DFT results

Q: What does CCSD(T)//ωB97X-D3(BJ) give for the gas-phase electron–SnClBr3 collision process yielding the SnBr3⁺ fragment ion, a neutral Cl atom and 2 free electrons (remark: not checked against measurements)?
A: The thermochemical onset at 0 K is 11.72 eV.

Task: estimate the r2SCAN-D4//ωB97X-D3(BJ) result for the gas-phase dissociative ionization e⁻ + InBr3(thf) → InBr3 + THF⁺ + 2 e⁻ (thf: tetrahydrofuran) (remark: not checked against measurements).
Answer: thermochemical onset at 0 K 10.00 eV